First-principles data

formula  symmetry  system  theory  result
VLi2O3  Cc  AFM stacking of FM (100) layers  GGA-PBE  density 3.658 g/cm3; mean NN distance 1.946 Å
Al3Hg5  C2  -  DFT-LDA  density 10.80 g/cm3; mean NN distance 2.734 Å; length of lattice vector a 5.063 Å; unit cell dimension b 9.817 Å; c 6.706 Å; lattice parameter β (conventional cell) 91.85 degrees